Simulation summary

AlGaPAs (I212121) | HSE06 (remark: doubtful: it includes the strain energy of another functional's geometry) | mixing energy relative to Al2PAs and Ga2PAs in the P-4m2 structure 2.617 meV atom⁻¹